compound & space group & case & theory & remark & result \\
\hline
a-In–Ga–Zn–O with cation ratio In:Ga:Zn = 1:4:1 & - & O atom (bonded to 2 In and 2 Ga; 3.55 Å from the defect) at an O vacancy holding two H (charge +2; as one H on metal and a hydroxyl; the missing O was bonded to 3 Ga; nearest metals Ga at 1.8 Å, Ga at 2.4 Å, Ga at 2.8 Å, Ga at 2.9 Å and Ga at 3.1 Å) & HSE06 on r2SCAN geometries & such values missed their lab check; a learned potential made the glass; the sign means little, as η is near 1 & ¹⁷O quadrupolar coupling constant C_Q -2.21 MHz \\
substrate-free HfO$_2$ film with a thickness of 8 cation layers, cut parallel to the (001) plane of the polar Pca21 crystal & - & spontaneous polarization along c, (1×2) supercell, 1 O²⁻/52 Å² shifted from the − face to the + face & one-shot HSE06 on r2SCAN+rVV10 orbitals and geometries & not checked against measurements; the k-mesh can miss a band edge & IP of the P+ surface 8.11 eV; E$_{vac}$ − E$_{VBM}$ at the negative polar surface 8.11 eV; EA of the positively polarized surface 2.98 eV; depth of the conduction band minimum below the vacuum level of the negative polar face 2.98 eV; calculated E$_g$ (counting any surface states) 5.14 eV \\
Q³ α-cristobalite SiO$_2$(101) surface (4.9 SiOH nm⁻²) & - & loss peak (mostly the O-H stretch of weakly hydrogen-bonded OH bonded to Si) in the infrared difference spectrum (after less before, reacting groups only, field normal to the surface, 20 cm-1 line width) of the step O-H* + RuCp2 → O-Ru(C5H5)* + CpH, cell area 1.6 nm² & r2SCAN+rVV10 & not checked against measurements; the product may have lower forms & magnitude of the negative IR difference peak per cell, as the intensity of one line of equal height 18 km/mol \\
I-loss channel forming TaCl$_2$⁻ in DEA to gaseous TaCl$_2$I & - & - & B2GP-PLYP-D3(BJ)//ωB97X-D3(BJ) & not checked against measurements; a ground state's spin is unsure & thermochemical threshold at 0 K 1.87 eV \\
SiC & P6$_3$mc & substitutional Ga on the Si site at the (3,1) single Shockley stacking fault on the (0001) plane, 4H polytype, Zhdanov notation read toward the Si face, charge state -1, relative to its bulk h site on the lower-energy side of the polar fault & HSE06 on r2SCAN geometries (VASP) & not checked against measurements; uncertain by about 0.005 eV from the potential step across the fault & site energy at 0.9 Å from the fault center toward the anion face (cubic stacking) 0.017 eV; site energy ΔE in a hexagonal (h) stacking environment, 1.6 Å from the centre of the planar defect towards the cation-terminated face -0.065 eV \\
aqueous-phase [Pd(C$_3$H$_4$N$_2$)(OH)(H$_2$O)$_2$]+ & - & square planar, singlet, ligand bound by 1 ring N, protonated at ring N; ligand, in any protonation state: pyrazole & B3LYP-D4/C-PCM with no outer waters & - & length of the bond between Pd and the ring N of the ligand 1.994 Å; bond distance between palladium and the hydroxyl oxygen 1.971 Å; shortest Pd–O$_w$ bond distance 2.090 Å; maximum Pd–O distance to coordinated water 2.109 Å \\
non-polar orthorhombic (Pbcn) Hf0.25Zr0.75O2 & - & stress-free, one quasi-random Zr24Hf8O64 cell & PBEsol & - & shortest pseudocubic lattice parameter 4.966 Å; middle pseudocubic lattice parameter 5.197 Å; longest pseudocubic lattice parameter 5.683 Å \\
Pt(111)/w-Al$_{0.67}$Sc$_{0.33}$N(0001)/Pt(111) capacitor in short circuit & - & 8 cation planes thick, ordered alloy with zigzag chains of the rarer cation, fcc Pt strained to fit the film, abrupt single-domain model, with 1/3 N added for each outermost cation at its top interface, polarized toward the top interface, at the interface that the polarization points toward & r2SCAN+rVV10 & not checked against measurements & number of contacts per unit area between film N and electrode Pt atoms 10.9 per nm²; minimum d(N–Pt) across the interface (film N, electrode Pt) 1.98 Å; mean separation of film N and electrode Pt atoms in contact across the interface 1.98 Å; number of contacts per unit area between film Al and electrode Pt atoms 3.6 per nm²; minimum d(Al–Pt) across the interface (film Al, electrode Pt) 2.61 Å; mean separation of film Al and electrode Pt atoms in contact across the interface 2.61 Å \\